{"compound": "clean, distorted cubic TaN(100) surface", "system": "surface Ta atom (bonded to 5 N, and to Si of the adsorbate; 0.5 Å below the adsorbate-free surface's top heavy atom; one of 2 alike) beside reacted Si2H6 (split into 2 × SiH3 (on Ta)), adsorbed at an areal density of 0.65/nm²", "method": "r2SCAN on r2SCAN+rVV10 geometries", "remark": "the thin slab distorts; the surface is metastable, as it has a lower form; other products may be lower", "Bader atomic charge q(Ta) in the electronic ground state [e]": 1.66, "Bader charge of Ta with the core hole (hole charge included) [e]": 1.12, "initial-state Ta 4f7/2 CLS range over like atoms (max − min) [eV]": 0.16}